Simulation summary

crystal	symmetry	system	theory	remark	result
TaWS2Se2	P-6m2	neutral Li interstitial, 24-atom cell, from the pure elements	PBE+D3(BJ)	-	defect formation energy -1.70 eV
LuLa3O6	#8	-	r2SCAN+D3(BJ)	doubtful: it includes the strain energy of another functional's geometry	energy of formation -3.72 eV/atom